Calculated properties

When a free-standing HfO2 slab (parent phase: monoclinic P21/c, orientation: (-111), cation layers: 5) (surface loading of 3 NH3 for every 44 Å² of each face) is calculated with one-shot HSE06 on r²SCAN+rVV10 orbitals and geometries (remark: not checked against measurements; sensitive to the arrangement of H; the k-mesh can miss a band edge), the electron affinity (from the bulk band edge, mean of both faces) is -0.55 eV.

We ran r²SCAN+rVV10 on an antipolar o-ZrO2 (010) film (Pbca, freestanding, 6 cation layers thick) (10.1 × 5.3 × 5.1 Å cell setting, -3% equibiaxial strain, adsorbate-free) (remark: not checked against measurements; the k-mesh can miss a band edge) and found that its electron affinity (from the bulk band edge, mean of both faces) is 3.77 eV.